Calculated properties

With sX-LDA, we obtain for Rb$_{2}$NaZrOF$_{5}$ (space group No. 107) a calculated minimum direct energy gap of 6.803 eV. Calculations on Rb$_{3}$ClBr$_{2}$ (space group No. 164) with r2SCAN (remark: without LO-TO splitting) yield a highest Γ-point phonon frequency of 136 cm^-1. With r2SCAN, we obtain for Fe$_{3}$Se (space group No. 63) a volume of 14.1 Å^3/atom. Calculations on ordered AuBr$_{1.5}$Cl$_{0.5}$ (space group No. 6) with r2SCAN+D3(BJ) (remark: without LO-TO splitting) yield a highest Γ-point phonon frequency of 235 cm^-1. Calculations on In$_{6}$P$_{3}$SbAs$_{2}$ (space group No. 12) with PBEsol yield a formation energy from the elements of -0.03 eV atom⁻¹. With HSE06, we obtain for TaV$_{2}$SiC$_{4}$ (space group No. 156) ((10$\bar{1}$0) biaxial strain, ε = +1%) a calculated bandgap of 0.00 eV. With PBEsol, we obtain for ordered Al$_{1.5}$Ga$_{0.5}$O$_{3}$ (space group No. 7) a highest phonon frequency at q = 0 for the cell used in the calculation of 767.0 cm^-1 and a ΔH$_{mix}$ relative to Ga$_{2}$O$_{3}$ (Pbcn) and Al$_{2}$O$_{3}$ (Pbcn) of 2.516 meV atom⁻¹. With TASK, we obtain for BaSr3Te4 (space group P4/mmm) an electron band mass of 0.39 m₀. Calculations on LuScNb$_{2}$O$_{8}$ (space group No. 119) (fixed LuScV$_{2}$O$_{8}$ cell) with HSE06 yield a calculated minimum direct energy gap of 5.481 eV. Calculations on NbCo$_{2}$Cu (space group No. 225) with PBEsol yield a formation energy from the elements of -0.09 eV atom⁻¹. Calculations on In$_{2}$SnS (space group No. 122) with r2SCAN yield a lowest optical phonon frequency at Γ (imaginary shown as negative) of 42.48 cm^-1. Calculations on AgCuCdSnSeS$_{3}$ (space group No. 1) ((010) biaxial strain, ε = +1.5%) with PET-MAD-S 1.6 (machine-learned potential) yield a volume of 23.8 Å^3/atom. Calculations on Cs2LiAlF6 (space group P-3m1) (on the lattice of Cs2LiRhF6) with PBEsol yield a calculated bandgap of 6.94 eV. With r2SCAN+SOC, we obtain for SrMg6Y (space group P4/mmm) a formation energy from the elements of -0.01 eV atom⁻¹. With PBEsol, we obtain for 4H-carborundum (space group No. 186) (under 5 GPa) a calculated minimum direct energy gap of 3.257 eV. In experiments on SiC (cubic, F-43m) at ambient pressure, the smallest direct gap is 6.0 eV (300 K). Calculations on Nb$_{3}$IrNi$_{2}$ (space group No. 123) (fixed Nb$_{3}$IrPt$_{2}$ cell) with r2SCAN (remark: without LO-TO splitting) yield a highest Γ-point phonon frequency of 177 cm^-1. Calculations on AuCuGa2TeSe3 (space group Cm) with HISS yield an electron band mass of 0.10 m₀. Calculations on Ge$_{2}$Bi$_{2}$S$_{5}$ (space group No. 164) with GW (G₀W₀@HSE06) yield a calculated bandgap of 0.97 eV. With r2SCAN+D4, we obtain for Cd$_{2}$Zn$_{3}$Se$_{2}$Te$_{3}$ (space group No. 160) a formation energy from the elements of -0.61 eV atom⁻¹. Calculations on YZrSnC (space group No. 164) (fixed ScZrSnC cell) with r2SCAN yield an average nearest-neighbour interatomic distance of 2.502 Å and an average of the 3 shortest interatomic distances from the Y site of 2.369 Å. With PET-OMAD-S (machine-learned potential), we obtain for Ga$_{2}$B$_{3}$P$_{5}$ (space group No. 44) a volume of 14.5 Å^3/atom. Calculations on Co$_{2}$AlSi (space group No. 225) with HSE06 yield a B$_{0}$ of 213 GPa. With r2SCAN50, we obtain for Sr2SnI6 (space group C2/m) (-1.5% biaxial strain in the (001) plane) a calculated bandgap of 5.19 eV. With PBEsol, we obtain for Ag$_{2}$GaBSSe$_{3}$ (space group No. 1) (remark: doubtful) a mean high-frequency relative permittivity of 9.193 and an orientationally averaged refractive index in the long-wavelength limit of 3.032.